crystal & space group & system & theory & result \\
\hline
HfNiGa & #189 & (10$\bar{1}$0) facet, 11.8-Å-thick slab & HSE & work function 4.06 eV \\
V$_{4}$MnIr$_{5}$ & #123 & Ta-for-vanadium substitution (site 2 of 2), x_Ta = 25% & GAM & density of states within about 0.4 eV of the Fermi level 0.975 states/eV per atom; spin polarisation near the Fermi level 4.06 %; net spin moment of the cell 5.01 μB; largest spin moment on one atom 3.914 μB \\
Y6C2NTe3 & C2/m & (010) surface, 5.6 Å film & r²SCAN & mean distance to the nearest neighbour 2.563 Å; distance between the film's outermost nuclei 4.789 Å; shortest distance between two atoms 2.286 Å \\
Hf$_{3}$Ti$_{4}$CN$_{6}$ & #160 & - & r²SCAN+D3(BJ) & energy of formation -1.86 eV per atom \\